DFT results

At the r2SCAN level, neutral antisite Sc on the Fe sublattice (Sc(Fe)) in tetragonal AuFeSc₂ (P4/mmm) (supercell of 32 atoms) shows a mean outward shift of the defect site's first shell of neighbours of 0.155 Å and a largest shift of a host atom of 0.159 Å.

At the r2SCAN level, a neutral Hf vacancy (site 2 of 4) in Hf4Ti2CN5 (P1) (24-atom cell) shows a mean outward shift of the defect site's first shell of neighbours of 0.095 Å and a largest shift of a host atom of 0.117 Å.

At the r2SCAN level, neutral antisite Fe on the Al sublattice (Fe(Al)) in tetragonal AlFeO₄ (I4₁md) (supercell of 36 atoms) (remark: not the ground state) shows a mean outward shift of the defect site's first shell of neighbours of -0.022 Å and a largest shift of a host atom of 0.043 Å.

According to r²SCAN+rVV10, a neutral Mo vacancy (V(Mo)) (next to 4 S and 2 Te) in monoclinic Mo₄S₃Se₂Te₃ (Pm) (supercell of 24 atoms) has a mean outward shift of the defect site's first shell of neighbours of 0.042 Å and a largest shift of a host atom of 0.636 Å.

According to r2SCAN, a neutral Sb vacancy (V(Sb)) (site 2 of 5) in trigonal Ga₆PSb₅ (P3m1) (supercell of 36 atoms) has a mean outward shift of the defect site's first shell of neighbours of -0.534 Å and a largest shift of a host atom of 0.890 Å.

At the r2SCAN level, a neutral Mg vacancy (V(Mg)) in tetragonal Ca₄Mg (I4/m) (supercell of 25 atoms) shows a mean outward shift of the defect site's first shell of neighbours of -0.080 Å and a largest shift of a host atom of 0.166 Å.

At the r2SCAN level, neutral antisite Ca on the Sb sublattice (Ca(Sb)) (3-fold site) in monoclinic CaSb₃ (C2/m) (supercell of 32 atoms) shows a mean outward shift of the defect site's first shell of neighbours of -0.022 Å and a largest shift of a host atom of 0.774 Å.

According to PBEsol, neutral antisite Cu on the S sublattice (Cu(S)) (next to 2 Cu, 1 Ga and 1 Mn) in triclinic CuGaMnS₃ (P1) (supercell of 36 atoms) has a mean outward shift of the defect site's first shell of neighbours of 0.046 Å and a largest shift of a host atom of 0.622 Å.

According to r2SCAN, a neutral Ca vacancy (V(Ca)) in rhombohedral As₂BaCa₂O₈ (R3̄) (supercell of 26 atoms) has a mean outward shift of the defect site's first shell of neighbours of 0.185 Å and a largest shift of a host atom of 0.276 Å.

According to r2SCAN, neutral antisite W on the Pt sublattice (W(Pt)) (next to 9 Pt and 3 W) in rhombohedral Pt₅W (R32) (supercell of 24 atoms) has a mean outward shift of the defect site's first shell of neighbours of -0.021 Å and a largest shift of a host atom of 0.070 Å.

At the r2SCAN level, neutral antisite Ti on the W sublattice (Ti(W)) in tetragonal Al₂Ti₃W (P4/mmm) (supercell of 24 atoms) shows a mean outward shift of the defect site's first shell of neighbours of 0.021 Å and a largest shift of a host atom of 0.046 Å.

At the r2SCAN level, a neutral Zn vacancy (V(Zn)) (next to 1 Co, 2 Mg and 9 Zn) in triclinic CoMgZn₁₁ (P1̄) (supercell of 26 atoms) shows a mean outward shift of the defect site's first shell of neighbours of -0.076 Å and a largest shift of a host atom of 0.515 Å.

According to r2SCAN, neutral antisite Ag on the Sn sublattice (Ag(Sn)) (site 1 of 2) in tetragonal AgPd₁₂Sn₃ (P4/mmm) (supercell of 32 atoms) has a mean outward shift of the defect site's first shell of neighbours of 0.012 Å and a largest shift of a host atom of 0.055 Å.

At the r2SCAN level, a neutral N vacancy (V(N)) (site 2 of 3) in monoclinic Mg₃MoN₄ (C2/m) (supercell of 48 atoms) shows a mean outward shift of the defect site's first shell of neighbours of -0.001 Å and a largest shift of a host atom of 0.196 Å.

At the r2SCAN level, neutral antisite Mg on the Al sublattice (Mg(Al)) (site 3 of 6) in rhombohedral Al₁₀MgO₁₆ (R3m) (supercell of 27 atoms) shows a mean outward shift of the defect site's first shell of neighbours of 0.103 Å and a largest shift of a host atom of 0.153 Å.

At the r2SCAN level, neutral antisite Tl on the Te sublattice (Tl(Te)) (site 2 of 2) in orthorhombic Cu₂GeTe₄Tl₂ (Fmm2) (supercell of 36 atoms) shows a mean outward shift of the defect site's first shell of neighbours of 0.155 Å and a largest shift of a host atom of 0.312 Å.